Simulation summary

## reactant complex (RC) for HfCl4 + CH3C(O)OH → Hf(CH3C(O)O)Cl3 + HCl (protolysis, gas phase), in the singlet electronic state
ωB97X-D3(BJ) results
r(Hf–Cl) of the scissile bond: 2.41 Å
Hf–Cl Mayer BO (bond cleaved in the reaction): 0.89
r(H–O) of the scissile bond: 0.99 Å
H–O Mayer BO (bond cleaved in the reaction): 0.88
Hf–O distance (bond formed in the reaction): 2.23 Å
Hf-O MBO (bond formed on reaction): 0.38